Simulation summary

We ran HSE12 on BaSrMg4As4 (space group C2/m) (remark: doubtful: it includes the strain energy of another functional's geometry) and found that its energy of mixing from BaMg2As2 and SrMg2As2 in the P-3m1 structure is 5.392 meV/atom.